With r2SCAN+rVV10, we obtain for an unsupported 5-cation-layer (111) slab cleaved from ferroelectric o-HfO2 (Pca21) (polarization axis c, +3% applied biaxial strain, 1 OH⁻ bound to the positively poled surface and as many H⁺ to the negatively poled one per 48 Å² cell) (remark: not checked against measurements) a surface energy γ (mean of both faces, relative to the equally strained crystal and free H2O at 0 K) of 1.41 J/m², an energy relative to the bulk monoclinic (P21/c) phase without strain and free H2O at 0 K of 532.3 meV per cation, a bulk energy change from the unstrained monoclinic (P21/c) phase to the parent crystal at the slab's strain of 112.7 meV per cation and an energy of reaction of the pristine film with H2O, per charge pair formed on its faces (negative if exothermic) of -2.216 eV.
With r2SCAN+rVV10, we obtain for an isolated slab with 3 metal-atom layers built from bulk non-polar Pbcn ZrO2 in the (110) orientation (indices based on a 5.0 × 5.6 × 5.2 Å unit cell, bare surfaces) (remark: not checked against measurements; the Pbcn crystal isn't quite a minimum; it may have no barrier to the lower form; only metastable) a surface energy γ (mean of both faces) of 1.64 J/m², an energy above the bulk monoclinic (P21/c) polymorph of 810.8 meV per cation, an energy relative to the most stable structure found for this film of 12 meV per cation and a magnitude of the vacuum-level offset between the two faces of 0.01 eV.
With LDA on r2SCAN+rVV10 geometries, we obtain for an unsupported 8-cation-layer (011) slab cleaved from ferroelectric o-Hf0.5Zr0.5O2 (Pca21) (polar axis along c, alternating Hf and Zr planes, 1 NH2⁻ adsorbed on the positive surface and 1 H⁺ on the negative surface per 37 Å² cell) (remark: not checked against measurements) a surface energy γ (mean of both faces, relative to the crystal and free NH3 at 0 K) of 1.38 J/m², an energy measured from the monoclinic (P21/c) bulk and a reservoir of free NH3 at 0 K of 446.8 meV per cation and an energy of the parent bulk crystal relative to the bulk monoclinic (P21/c) phase of 43.3 meV per cation.
With RPBE on rescaled PBEsol geometries, we obtain for the (221) surface of Al3Sc (L12 structure, unreconstructed, vicinal to (111), lowest-energy edge termination in PBEsol at midway chemical potentials, whose least coordinated atom is Sc with 7 neighbours, with 0.33 more Sc atoms per period than the crystal and its terraces would have) (remark: not checked against measurements) a surface energy γ (chemical potentials midway between the pure elements' limits) of 1.26 J/m².
Calculations on a free-standing (100) film of 5 cation layers cut from rock salt (Fm-3m) MgO (bare) with HSE06 on r2SCAN+rVV10 geometries (remark: not checked against measurements) yield a surface energy γ (mean of both faces) of 0.98 J/m², an energy relative to the bulk rock salt (Fm-3m) phase of 213.6 meV per cation and a magnitude of the vacuum-level offset between the two faces of 0.00 eV.
Calculations on a free-standing (01-12) film of 8 cation layers cut from α (corundum, R-3c) Al2O3 (indexed on a 4.8 × 4.8 × 13.0 Å cell, in-plane lattice relaxed, with areas as cut, bare) with one-shot HSE06 on r2SCAN+rVV10 orbitals and geometries (remark: not checked against measurements) yield a surface energy γ (mean of both faces) of 1.80 J/m² and an energy relative to the bulk α (corundum, R-3c) phase of 341.2 meV per cation.
With rev-vdW-DF2, we obtain for the (100) surface of Mo5Si3 (I4/mcm) (outer planes as cut: Mo2/Si2/Mo2/Mo2Si2 at depths of 0.0/0.6/1.4/2.2 Å, axes: 9.7 × 9.7 × 4.9 Å) (remark: not checked against measurements) a surface energy γ of 3.04 J/m².
With PBEsol on r2SCAN+rVV10 geometries, we obtain for an unsupported (101) slab of rutile SnO2 (space group P42/mnm) containing 6 cation layers (1 HCl adsorbed on each surface per 27 Å² cell) (remark: not checked against measurements) a surface energy γ (mean of both faces, relative to the crystal and free HCl at 0 K) of 0.39 J/m², a total energy minus the energies of bulk rutile (P42/mnm) and isolated HCl at 0 K of 110.3 meV per cation and an adsorption energy per HCl relative to the bare film (negative if favorable) of -1.980 eV.
With HSE06 on r2SCAN+rVV10 geometries, we obtain for the 4-cation-layer free-standing (100) slab of NaCl-type AlN (Fm-3m) (zero adsorbate coverage) (remark: not checked against measurements) a surface energy γ (mean of both faces) of 1.49 J/m², a total energy with respect to the bulk wurtzite structure (space group P63mc) of 690.6 meV per cation, an energy of the crystal that it was cut from relative to the bulk wurtzite (P63mc) phase of 313.3 meV per cation and a magnitude of the vacuum-level offset between the two faces of 0.00 eV.
With one-shot HSE06 on r2SCAN+rVV10 orbitals and geometries, we obtain for a free-standing (110) film of 4 cation layers cut from rutile (P42/mnm) TiO2 (at -2% biaxial strain, bare) (remark: not checked against measurements) a surface energy γ (mean of both faces, relative to the equally strained crystal) of 0.38 J/m².
With r2SCAN+rVV10 on rescaled PBEsol geometries, we obtain for the (3 3 -2)-oriented surface of WSi2 (C11b structure, unreconstructed, vicinal to (110), second lowest-energy edge termination in PBEsol at midway chemical potentials, whose least coordinated atom is Si with 5 neighbours, stoichiometric) (remark: not checked against measurements) a surface energy γ of 2.82 J/m².
Calculations on an unsupported (100) slab of rutile GeO2 (space group P42/mnm) containing 5 cation layers (zero adsorbate coverage) with LDA on r2SCAN+rVV10 geometries (remark: not checked against measurements) yield a surface energy γ (mean of both faces) of 1.37 J/m², an energy difference ΔE relative to the bulk tetragonal rutile (P42/mnm) phase of 433.0 meV per cation and a magnitude of the vacuum-level offset between the two faces of 0.00 eV.